First-principles data

clinopyroxene magnesium metagermanate by rev-vdW-DF2 => average electron effective mass 0.35 m₀
cubic cadmium fluoride, P = 8 GPa by rSCAN => average electron effective mass 0.40 m₀ [observed: CdF2 (Fm-3m) at ambient pressure: electron mass 0.4 m_e]
Zn2SSe (P3m1) by GGA-PBEsol => average electron effective mass 0.13 m₀
LaZrNO2 (I212121), on the lattice of LaTiNO2 by r²SCAN => average electron effective mass 0.62 m₀